First-principles data

At the DFT (PBEsol) level, a neutral vacant vanadium site (Va_V) (site 2 of 3) in V3WMo4 (No. 123) (32-atom supercell) shows a density of states within about 0.4 eV of the Fermi level of 0.755 states/eV per atom. At the OFR2 level, LaAlSiO5 (No. 15) (remark: doubtful) shows a mean electron mass of 8.03 electron masses. At the r2SCAN meta-GGA level, the (110) surface of Mg3TiNi4 (P4/mmm) (8.4 Å film) shows a density of states within about 0.2 eV of the Fermi level of 0.628 states/eV per atom. At the rVV10 level, NiV2F12 (P-1) shows a shear modulus (Hill average) of 17.07 GPa, a Young's modulus (Hill average) of 41.42 GPa, a largest spin moment on one atom of 1.681 μB and a Poisson's ratio (Hill average) of 0.213. According to r2SCAN meta-GGA, a Ca6ZnAl(100) slab (No. 139) (7.9 Å thick layer) has a mean distance to the nearest neighbour of 3.331 Å, a distance between the film's outermost nuclei of 5.463 Å and a shortest distance between two atoms of 3.056 Å. According to DFT (PBEsol), a neutral N interstitial in NbSi2 (P3112) (27-atom cell, Si-rich) has a defect formation energy of 1.46 eV. At the MEAM (force field) level, a Cr4Ni(010) slab (No. 69) (3.9 Å thick layer) shows a surface energy of 2.11 J/m². At the DFT (PBEsol) level, Cd substituting for Na (site 2 of 2) in Na2TaBiO6 (R3) (1 in 8) shows a substitution energy of 1.16 eV.